crystal & symmetry & system & functional & remark & result & measured \\
\hline
RbNa2P & Fm-3m, No. 225 & - & MACE-MPA-0+D3(BJ) (machine-learned potential) & - & cell volume per atom 23.4 Å³ per atom & - \\
Zr2SnS2Se4 & P3m1, No. 156 & on the lattice of Zr2TiS2Se4 & r2SCAN & - & calculated direct gap Eg,dir 1.163 eV & - \\
Ru2Ni4AlGe5 & I4/mmm, No. 139 & - & SOGGA & - & D(E) averaged from about 0.4 eV below to about 0.4 eV above EF 0.397 states/eV per atom & - \\
LaIrH6 & R-3m, No. 166 & -1.2% biaxial strain in the (11-20) plane & MACE-MPA-0 (machine-learned potential) & - & strain-induced change in total energy 1.224 meV per atom; mean biaxial stress (tension positive) -1.733 GPa & - \\
ZrPd6Pt2 & Immm & - & AM05 & doubtful: it includes the strain energy of another functional's geometry & excess enthalpy over a mechanical mixture of I4/mmm ZrPt8 and I4/mmm ZrPd8 -6.161 meV per atom & - \\
Y2Ni2GeSi & P-6m2, No. 187 & - & r2SCAN+SOC & - & calculated energy band gap 0.00 eV & - \\
LaYAgZn & F-43m & - & SOGGA & - & lowest Γ-point phonon frequency excluding acoustic modes (imaginary reported as negative) 77.00 1/cm & - \\
PdNb2S4Se2 & C2/m, No. 12 & - & r2SCAN+D3(BJ) & - & D(E) averaged from about 0.4 eV below to about 0.4 eV above EF 0.157 states/eV per atom & - \\
HgGaBr4 & P-1, No. 2 & - & rVV10 & - & lowest Γ-point phonon frequency excluding acoustic modes (imaginary reported as negative) 21.59 1/cm & - \\
WNbC2 & Pmm2, No. 25 & - & MS-PBEl & - & calculated energy band gap 0.00 eV & - \\
CoSn2 & I4/mcm & +1.2% uniaxial strain along [100] & PBEsol & - & lowest Γ-point phonon frequency excluding acoustic modes (imaginary reported as negative) 103.9 1/cm & - \\
V4GeSn3 & P-43m, No. 215 & - & PBEsol & not the ground state & cell volume per atom 25.9 Å³ per atom & - \\
B1 HfC & - & +1.5% uniaxial strain along [110], other dimensions held & PBEsol & without LO-TO splitting & top zone-centre optical mode 454 1/cm & - \\
GaAlSb2 & P3m1, No. 156 & - & PET-OMAD-S (machine-learned potential) & - & Hill-averaged shear modulus GH 26.31 GPa; polycrystalline Young's modulus (Hill) 66.89 GPa; elastic stiffness constant C11 85.13 GPa; elastic stiffness constant C12 33.35 GPa; elastic stiffness constant C13 25.08 GPa; elastic stiffness constant C33 101.2 GPa & - \\
YTiAu2Ge2 & P3m1, No. 156 & on the lattice of YScAu2Ge2 & r2SCAN & - & net magnetization 0.20 μB/atom & - \\
K2ThI6 & P-31m, No. 162 & - & MS-B86bl & - & hole effective mass (harmonic mean over directions) 1.193 m₀ & - \\
V2MoSi & P42/mmc & - & PBEsol & - & K0 230 GPa & - \\
TaNb6Pd & Pm-3, No. 200 & - & HSE06 & - & calculated energy band gap 0.00 eV & - \\
MgLaPd2Al & I-4m2 & - & PBEsol & - & elastic stiffness constant C33 123.2 GPa; elastic stiffness constant C44 22.87 GPa; isotropically averaged Drude plasma energy 4.721 eV; intraband plasma energy for polarisation parallel to the basal plane 5.084 eV; c-axis Drude plasma frequency 3.896 eV; ρ0λ averaged over transport directions 12.74 10⁻¹⁶ Ω m² & - \\
Ge2STeSe2 & Cm, No. 8 & on the lattice of Si2STeSe2 & r2SCAN+D3(BJ) & without LO-TO splitting & top zone-centre optical mode 412 1/cm & - \\
Li2CaPbBr6 & R3, No. 146 & - & PBEsol & - & conduction-band effective mass 0.96 m₀ & - \\
Ruddlesden-Popper Ba2SnO4 & - & +1% uniaxial strain along [001] & G0W0+BSE & - & refractive index at 589 nm including excitonic effects 2.080 & - \\
c-BN & - & -1% biaxial strain in the (111) plane & PBEsol & - & strain-induced change in total energy 4.077 meV per atom; mean biaxial stress (tension positive) -11.12 GPa & - \\
chalcopyrite MgSiP2 & - & +2% uniaxial strain along [100] & LDA & - & calculated direct gap Eg,dir 1.184 eV & unstrained MgSiP2 (chalcopyrite, I-42d): band gap = 2.03 eV \\
Ca3AlO4F & I4/mcm, No. 140 & - & r2SCAN+D3(BJ)-ATM & - & cell volume per atom 12.0 Å³ per atom & - \\
MgCdZn2Te2S2 & P2, No. 3 & - & r2SCAN+D3(BJ) & - & hole effective mass (harmonic mean over directions) 0.352 m₀; maximum phonon frequency at Γ (simulation cell) 328.1 1/cm & - \\
Zn5S2Se2Te & R3m, No. 160 & - & r2SCAN+D3(BJ) & doubtful & static dielectric constant κ 9.4 & - \\
KMg2Cd2Bi3 & R-3m, No. 166 & - & HISS & - & calculated direct gap Eg,dir 0.269 eV & - \\
B3 MgTe & - & - & PET-OMAD-S (machine-learned potential) & - & K0 41 GPa & - \\
CsRbSe & F-43m, No. 216 & - & PBEsol & - & Hill-averaged shear modulus GH 5.77 GPa; polycrystalline Young's modulus (Hill) 15.28 GPa; elastic stiffness constant C11 24.56 GPa; elastic stiffness constant C12 9.41 GPa; elastic stiffness constant C44 4.81 GPa & - \\
In2Al2P3As & P-4m2 & - & PET-MAD-S 1.6 (machine-learned potential) & - & cell volume per atom 23.6 Å³ per atom & - \\
Mn2Co3Al & Cmmm, No. 65 & - & PBEsol+DMFT & - & highest long-lived on-site d-electron moment in the paramagnetic (PM) phase 3.233 μ_B; maximum equal-time d-shell moment 3.459 μ_B & - \\